Y4N2Te3 in P21/c was studied in r2SCAN+rVV10, where its electron effective mass equals 1.80 m_0.
K3Fe2Cl9 in P-3m1 was studied in r2SCAN+U+rVV10, where its electron effective mass equals 3.20 m_0.
Within r2SCAN+U, AgCoF4 in Cmmm is found to have an electron effective mass of 5.50 m_0.
Within r2SCAN meta-GGA, Ca4N2S in Cmcm is found to have an electron effective mass of 0.54 m_0.